Calculated properties

Formula	Space group	Case	Functional	Result
cubic CdMg3Se4	P-43m, No. 215	substitutional thallium impurity at the magnesium site (TlMg)	the study of a defect (r2SCAN+rVV10, against HSE06's band edges)	defect's formation energy in mid-gap, under the growth that favours it 0.42 eV
alpha-O7Si2Y2	P-1, No. 2	interstitial selenium (Se_i)	the study of a defect (r2SCAN, against HSE06's band edges)	defect's formation energy in mid-gap, under the growth that favours it 4.04 eV; interstitial's formation energy in mid-gap, from its element 4.04 eV
orthorhombic O16Sn7Ti	Immm, No. 71	interstitial beryllium (Be_i)	the study of a defect (r2SCAN, against HSE06's band edges, with one trapped carrier's self-interaction removed)	defect's formation energy in mid-gap, under the growth that favours it -1.23 eV; interstitial's formation energy in mid-gap, from its element -4.38 eV
Bi3NbO7	C2221	interstitial Na	the study of a defect (r2SCAN, against HSE06's band edges, with one trapped carrier's self-interaction removed)	defect's formation energy in mid-gap, under the growth that favours it 1.26 eV; interstitial's formation energy in mid-gap, from its element -0.88 eV